DFT results

Compound; Symmetry; System; Method; Remark; Result
Ti4Ru; R-3m; -; HSE06; -; bulk elastic modulus 156 GPa
TiTa2Al4; I4/mmm; -; SevenNet-0 (machine-learned potential); -; "elastic stiffness coefficient c44 6.49 GPa; Hill-averaged Poisson ratio 0.428; isotropic aggregate V_P 4.549 km/s; polycrystalline transverse sound velocity 1.618 km/s; Debye temperature from elastic constants 210.4 K"
ZrGeO4; Cmmm; -1.5% biaxial strain in the (010) plane; PBEsol; -; computed band gap 1.54 eV
Sr2Ni2Ru2SiGe3; C2; -; r2SCAN; -; "average DOS within approximately ±0.4 eV of the Fermi level 0.390 states/eV per atom; maximum phonon frequency at Γ (simulation cell) 408.9 1/cm; formation energy referenced to the I-4m2 phases of SrNiRuGe2 and SrNiRuSi2 -2.624 meV per atom"
B5P2AsBi2; C2; under 20 GPa; r²SCAN+D3(BJ); -; computed band gap 1.03 eV
stibnite Sb2S3; Pnma; +4.5% biaxial strain in the (001) plane; LDA; without LO-TO splitting; highest-frequency Γ mode without LO–TO splitting 314 1/cm
Ag2PbI4; C2/m; -; GFN1-xTB (tight binding); doubtful: it relaxed to a cell whose proportions differ from the given one's by over 8%; lowest q = 0 optical phonon frequency ν_opt (minus sign if imaginary) 27.64 1/cm
RuPdSi2; P4/mmm; -; PET-OMAD-S (machine-learned potential); -; "elastic stiffness coefficient c44 40.34 GPa; Hill-averaged Poisson ratio 0.392; isotropic aggregate V_P 5.676 km/s; polycrystalline transverse sound velocity 2.391 km/s; Debye temperature from elastic constants 341.8 K"
In2Al2NP3; Pmm2; uniaxial [010] strain of +3%; PBEsol; without LO-TO splitting; highest-frequency Γ mode without LO–TO splitting 632 1/cm
Cd3Hg2SeTe4; I-4m2; -; PBEsol; -; E_f -0.29 eV/atom
Mg2CdZn2O5; R3m; -; PET-OMat-S (machine-learned potential); -; volume per atom 13.2 Å³ per atom
BaIrCuZn; R3m; -; HSE06; without LO-TO splitting; highest-frequency Γ mode without LO–TO splitting 216 1/cm